First-principles data

EV93 run on NaHf2VF11 in C2/m, point defect Va_F^0 (site 5 of 5), 30-atom supercell finished: net magnetic moment of the simulation cell (spin only) = 6.989 Bohr magnetons, highest spin moment of any atom = 2.861 Bohr magnetons
DFT (r2SCAN) run on KICl2 in C2/c, point defect Vac_Cl^0, 32-atom cell, chemical potentials of the pure elements (remark: doubtful: it includes the strain energy of another functional's geometry) finished: formation enthalpy = 1.69 eV
hybrid DFT (HSE06) run on HfTa3Si2 in Fmm2, (110) surface plane, thickness t = 4.4 Å (remark: doubtful: it includes the strain energy of another functional's geometry) finished: E_surf = 2.43 J m-2
hybrid DFT (HSE06) run on ordered Cd0.2Hg0.6Zn0.2Se in Imm2, point defect Vac_Hg^0 (site 1 of 3), 30-atom supercell (remark: doubtful: the run may have ended in a false, metastable or unconverged electronic or spin state) finished: calculated widest band gap in the vicinity of the Fermi level = 0.718 eV, calculated electronic gap between occupied and empty levels = 0.000 eV
DFT (PBEsol) run on CsAgSe4 in P2_12_12_1, (010) surface plane, thickness t = 8.9 Å finished: avg. NN distance r_NN = 2.596 Å, geometric slab thickness excluding atomic radii = 7.339 Å
DFT (LDA) run on PtPd3Se8 in C2/m, sheet, 2 layers finished: calculated energy band gap = 0.00 eV
MS1 run on ordered AlAs0.2Sb0.8 in I-4, point defect P_Sb, 1 out of 16 (remark: doubtful: it includes the strain energy of another functional's geometry) finished: substitution energy = -0.74 eV
vdW-DF run on ordered W0.375Mo0.625 in Pmm2, point defect Cr_Mo (site 4 of 5), 20% Cr doping finished: mean density of states in a window of roughly ±0.4 eV centred on E_F = 0.654 states/eV per atom